Q: What does HSE06 give for MnInAlSe4 in I-4, #82?
A: The theoretical minimum direct band gap is 2.58 eV.

Task: estimate the r2SCAN result for melilite-type Eu2Be2SiO7.
Answer: theoretical minimum direct band gap 0.35 eV

Q: What does HSE06 give for KSmTe2 in R-3m, #166 (remark: 4f levels left out)?
A: The theoretical minimum direct band gap is 2.77 eV, the theoretical band gap including spin-orbit coupling is 1.56 eV and the theoretical smallest direct gap including spin–orbit coupling (SOC) is 2.54 eV.

Q: What does HSE06 give for C12H13ClO in Cc, #9?
A: The theoretical minimum direct band gap is 3.80 eV and the theoretical band gap including spin-orbit coupling is 3.80 eV.

Q: What does HSE06 give for RbKPb2Sb2 in P3m1?
A: The theoretical minimum direct band gap is 0.82 eV, the theoretical band gap including spin-orbit coupling is 0.27 eV and the theoretical smallest direct gap including spin–orbit coupling (SOC) is 0.30 eV.

Q: What does HSE06 give for Gd(SO4)(OH) in P21/c?
A: The theoretical minimum direct band gap is 7.68 eV.

Q: What does HSE06 give for Na2BiNi2O6 in C2/m, #12?
A: The theoretical minimum direct band gap is 0.36 eV.

Q: What does HSE06 give for NaTl3Nb4O9(PO4)2 in Ama2, #40?
A: The theoretical minimum direct band gap is 3.73 eV, the theoretical band gap including spin-orbit coupling is 3.72 eV and the theoretical smallest direct gap including spin–orbit coupling (SOC) is 3.72 eV.

Task: estimate the HSE06 result for POCl3 in Pnma, #62.
Answer: theoretical minimum direct band gap 6.17 eV and theoretical band gap including spin-orbit coupling 6.17 eV

Q: What does HSE06 give for Nd2O2Se in P-3m1 (remark: 4f levels left out)?
A: The theoretical minimum direct band gap is 3.62 eV.

Q: What does GW (G0W0 from r2SCAN) give for langasite-type Sr3Al3NbSi2O14?
A: The theoretical minimum direct band gap is 6.68 eV, the Z factor at the valence band edge is 0.77, the QP weight at the CBM is 0.80, the theoretical band gap including spin-orbit coupling is 6.65 eV and the theoretical smallest direct gap including spin–orbit coupling (SOC) is 6.67 eV.

Q: What does r2SCAN give for Li2CePN in I4/mcm, #140?
A: The theoretical minimum direct band gap is 0.54 eV.

Task: estimate the HSE06 result for Sr3Ce2ThP6 in C2/m, #12.
Answer: theoretical minimum direct band gap 1.36 eV, theoretical band gap including spin-orbit coupling 1.08 eV and theoretical smallest direct gap including spin–orbit coupling (SOC) 1.26 eV

Task: estimate the HSE06 result for Na4Cr2O8·3H2O in Fdd2, #43.
Answer: theoretical minimum direct band gap 4.50 eV and theoretical band gap including spin-orbit coupling 4.50 eV

Task: estimate the GW (G0W0 from r2SCAN) result for Pb2ZrTiO6 in P4mm, #99.
Answer: theoretical minimum direct band gap 3.92 eV, Z factor at the valence band edge 0.77, QP weight at the CBM 0.74, theoretical band gap including spin-orbit coupling 3.41 eV and theoretical smallest direct gap including spin–orbit coupling (SOC) 3.90 eV

Q: What does HSE06 give for LaMoBO6 in P21/c?
A: The theoretical minimum direct band gap is 5.36 eV and the theoretical band gap including spin-orbit coupling is 5.11 eV.

Q: What does HSE06 give for Na3LiZn2H8 in P-3m1, #164?
A: The theoretical minimum direct band gap is 5.29 eV and the theoretical band gap including spin-orbit coupling is 5.06 eV.

Q: What does HSE06 give for tavorite-type LiAl(PO4)F?
A: The theoretical minimum direct band gap is 8.19 eV and the theoretical band gap including spin-orbit coupling is 8.14 eV.

Task: estimate the HSE06 result for C26H26BrN3O3 in P1.
Answer: theoretical minimum direct band gap 3.18 eV and theoretical band gap including spin-orbit coupling 3.16 eV

Task: estimate the HSE06 result for C11H12N2O3S in P-1.
Answer: theoretical minimum direct band gap 3.70 eV and theoretical band gap including spin-orbit coupling 3.66 eV

Task: estimate the HSE06 result for BaIr4In2Ge4 in I-42m.
Answer: theoretical minimum direct band gap 0.90 eV, theoretical band gap including spin-orbit coupling 0.53 eV and theoretical smallest direct gap including spin–orbit coupling (SOC) 0.83 eV

Q: What does HSE06 give for Tl2LaNpSe4 in P2/m?
A: The theoretical minimum direct band gap is 2.01 eV.

Task: estimate the HSE06 result for EuAmV2O8 in I-4m2.
Answer: theoretical minimum direct band gap 1.68 eV

Q: What does r2SCAN give for KNaCaSn in F-43m, #216?
A: The theoretical minimum direct band gap is 1.45 eV and the theoretical band gap including spin-orbit coupling is 0.93 eV.